* amorphous HfO2 with 6.7 F per nm², surface Hf atom (bonded to 3 O and 3 F, and to O of the adsorbate; 2.5 Å below the adsorbate-free surface's top heavy atom) beside reacted acetic acid (split into C2H3O2 (on Hf) and H (on O)), coverage 0.84 per nm²: r2SCAN on r2SCAN+rVV10 geometries (remark: one small patch, and a learned potential made the glass; the surface is metastable, as it has a lower form; other products may be lower) atoms-in-molecules (AIM) charge on Hf in the ground state 2.74 e, Hf Bader charge (core-hole state, incl. hole charge) 2.91 e